Formula  Space group  Method  Density [g/cm³]  Energy above competing phases [meV/atom]  Cohesive energy [eV/atom]
Al7Ta16NbO48  Cmmm  r²SCAN  8.39  50  7.13